DFT results

At the DD-PBE0 on HSE06 geometries level, a pair made of a silicon dopant on an aluminum site and a titanium dopant on an aluminum site in AlN (charge -1, spin 3/2, about C1 symmetry, nucleus: N with 4 Al at 1.85 to 1.91 Å, 3.51 Å from the atom with the most spin) shows an a_iso(¹⁴N) of 15.2 MHz, a nitrogen-14 anisotropic hyperfine parameter (A∥ − a)/2 of 0.91 MHz, an e²Qq/h (¹⁴N) of -0.20 MHz and a spin-up minus spin-down electron count in the atom's Voronoi cell of 0.081 electrons.
According to HSE06, Be on B's site next to a vacancy of N in h-BN (space group P63/mmc) (at the measured lattice, charge -1, spin 1/2, about C2v symmetry, nucleus: N with 3 B at 1.46 to 1.52 Å, 1.52 Å from the atom with the most spin, mean of 2 alike) has an a_iso(¹⁴N) of -2.57 MHz, a nitrogen-14 anisotropic hyperfine parameter (A∥ − a)/2 of 0.61 MHz, an e²Qq/h (¹⁴N) of 1.07 MHz, an electric field gradient asymmetry parameter of 0.10, a spin-up minus spin-down electron count in the atom's Voronoi cell of 0.010 electrons and a l = 0 projected spin population in the atom's PAW sphere of -0.001 electrons.